r²SCAN gives Al₃CoGe₂Sc₃ in P-62m, #189 a ρ of 4.619 g cm⁻³, a mean nearest-neighbor separation of 2.583 Å, a unit-cell parameter a of 6.629 Å, a unit cell dimension c of 3.968 Å and an average nearest-neighbor distance at the 12-coordinate Al site of 2.836 Å.
r²SCAN gives Ag₃In₂ in P-3m1, #164 a ρ of 8.700 g cm⁻³, a mean nearest-neighbor separation of 2.820 Å, a unit-cell parameter a of 4.629 Å, a unit cell dimension c of 5.691 Å and a minimum distance from Ag to any other atom of 2.808 Å.
PBEsol gives thallium hexachlorostannate (Tl₂SnCl₆) in Fm-3m, #225 (-0.75% isotropic strain within the (001) plane) a ρ of 5.157 g cm⁻³, a mean nearest-neighbor separation of 2.666 Å, a minimum first-shell coordination distance d_min of Cl of 2.436 Å, a maximum first-shell bond length around chlorine of 2.444 Å and an ε⊥ (normal to the (001) plane) of 0.782 %.
r2SCAN+rVV10 predicts that GeIn₄STe₆ in P-3m1, #164 has a ρ of 6.242 g cm⁻³, a mean nearest-neighbor separation of 2.883 Å, a unit-cell parameter a of 4.190 Å, a unit cell dimension c of 23.26 Å and an average nearest-neighbor distance at the 6-coordinate In site of 2.953 Å.
PBEsol gives AlMn₂Pd₃ in P4mm, #99 a ρ of 8.808 g cm⁻³, a mean nearest-neighbor separation of 2.584 Å, a unit-cell parameter a of 3.197 Å, a unit cell dimension c of 8.414 Å and an average nearest-neighbor distance at the 10-coordinate Pd site of 2.701 Å.
PBEsol predicts that NbSi4C5 in R3m has a ρ of 3.986 g cm⁻³, a mean nearest-neighbor separation of 1.910 Å, a unit-cell parameter a of 3.118 Å, a unit cell dimension c of 39.38 Å and an average nearest-neighbor distance at the 4-coordinate Nb site of 2.066 Å.
r²SCAN predicts that SrCu2Ga2 in P4/nmm has a ρ of 6.254 g cm⁻³, a mean nearest-neighbor separation of 2.647 Å, a unit-cell parameter a of 4.270 Å, a unit cell dimension c of 10.31 Å and a mean first-shell distance at the Cu site of 2.502 Å.
r²SCAN gives Au₄B in R-3m, #166 a ρ of 16.27 g cm⁻³, a mean nearest-neighbor separation of 2.349 Å, a unit-cell parameter a of 6.057 Å, a unit cell dimension c of 15.39 Å and a mean first-shell distance at the Au site of 2.693 Å.
r²SCAN gives Al₃AuTi₄ in P4/mmm, #123 a ρ of 6.024 g cm⁻³, a mean nearest-neighbor separation of 2.819 Å, a unit-cell parameter a of 2.828 Å, a unit cell dimension c of 16.17 Å and an average nearest-neighbor distance at the 12-coordinate Al site of 2.831 Å.
rVV10 gives IrMnO₄ in P2/m, #10 a ρ of 7.485 g cm⁻³, a mean nearest-neighbor separation of 1.959 Å, a unit-cell parameter a of 4.644 Å, a lattice parameter b of 3.055 Å, a unit cell dimension c of 5.230 Å and a conventional unit-cell parameter β of 111.5 °.
HSE06 gives ordered Hf₀.₇₅Zr₀.₂₅O₂ in Cc, #9 a ρ of 10.66 g cm⁻³, a mean nearest-neighbor separation of 2.125 Å, a unit-cell parameter a of 6.614 Å, a lattice parameter b of 11.03 Å, a unit cell dimension c of 7.243 Å and a conventional unit-cell parameter β of 117.2 °.
PBEsol predicts that Ni₅Rh₄Ru in P3m1, #156 has a ρ of 10.98 g cm⁻³, a mean nearest-neighbor separation of 2.516 Å, a unit-cell parameter a of 2.620 Å, a unit cell dimension c of 20.51 Å and an average nearest-neighbor distance at the 12-coordinate Rh site of 2.625 Å.
PBEsol predicts that ClO₄Sb₂Y in P4/mmm, #123 has a ρ of 5.908 g cm⁻³, a mean nearest-neighbor separation of 2.313 Å, a unit-cell parameter a of 3.756 Å, a unit cell dimension c of 8.602 Å and an average nearest-neighbor distance at the 8-coordinate Y site of 2.337 Å.
PBEsol gives BaGe₂PdRu in I-4m2, #119 a ρ of 7.845 g cm⁻³, a mean nearest-neighbor separation of 2.642 Å, a unit-cell parameter a of 4.178 Å and an average nearest-neighbor distance at the 16-coordinate Ba site of 3.517 Å.
r²SCAN predicts that FePt₂Si in Fmmm, #69 has a ρ of 14.21 g cm⁻³, a mean nearest-neighbor separation of 2.464 Å, a unit-cell parameter a of 7.221 Å, a lattice parameter b of 7.508 Å, a unit cell dimension c of 8.176 Å and an average nearest-neighbor distance at the 2-coordinate Fe site of 2.413 Å.
r²SCAN gives SnGe3Pb6 in R3m a ρ of 7.443 g cm⁻³, a mean nearest-neighbor separation of 2.785 Å, a unit-cell parameter a of 4.592 Å, a unit cell dimension c of 57.91 Å and an average nearest-neighbor distance at the 4-coordinate Pb site of 2.913 Å.
r²SCAN predicts that CoIrPb₂ in P4/mmm, #123 has a ρ of 14.54 g cm⁻³, a mean nearest-neighbor separation of 2.906 Å, a unit-cell parameter a of 3.367 Å, a unit cell dimension c of 6.703 Å and an average nearest-neighbor distance at the 14-coordinate Pb site of 3.105 Å.
PBEsol predicts that LaMg₂Nd in Fm-3m, #225 (remark: not the ground state) has a ρ of 4.694 g cm⁻³, a mean nearest-neighbor separation of 3.365 Å, a unit-cell parameter a of 7.772 Å and an average nearest-neighbor distance at the 8-coordinate Nd site of 3.365 Å.
PBEsol predicts that C₈MoSi₃V₄ in P3m1, #156 has a ρ of 4.501 g cm⁻³, a mean nearest-neighbor separation of 1.910 Å, a unit-cell parameter a of 3.106 Å, a unit cell dimension c of 21.20 Å and an average nearest-neighbor distance at the 4-coordinate V site of 1.936 Å.
HSE06 gives Cs₂Hg₂S₃ in C2/m, #12 a ρ of 5.539 g cm⁻³, a mean nearest-neighbor separation of 2.770 Å, a unit-cell parameter a of 14.59 Å, a lattice parameter b of 4.312 Å, a unit cell dimension c of 8.924 Å and a conventional unit-cell parameter β of 125.4 °.
r²SCAN predicts that Pt7Ag in Fm-3m has a ρ of 19.82 g cm⁻³, a mean nearest-neighbor separation of 2.794 Å, a unit-cell parameter a of 7.904 Å and an average nearest-neighbor distance at the 12-coordinate Pt site of 2.794 Å.
r²SCAN predicts that GeSe₂SnY₄ in P2/m, #10 has a ρ of 5.576 g cm⁻³, a mean nearest-neighbor separation of 2.938 Å, a unit-cell parameter a of 7.294 Å, a lattice parameter b of 4.176 Å, a unit cell dimension c of 7.302 Å and a conventional unit-cell parameter β of 109.3 °.
r²SCAN predicts that Ga₂In₃Lu₃Ni in P-62m, #189 has a ρ of 9.616 g cm⁻³, a mean nearest-neighbor separation of 2.781 Å, a unit-cell parameter a of 7.075 Å, a unit cell dimension c of 4.252 Å and an average nearest-neighbor distance at the 6-coordinate In site of 2.823 Å.
r²SCAN gives CaCoIrSi₂ in F222, #22 (ordered F222 structure) a ρ of 7.294 g cm⁻³, a mean nearest-neighbor separation of 2.452 Å, a unit-cell parameter a of 5.624 Å, a lattice parameter b of 9.950 Å and a unit cell dimension c of 16.96 Å.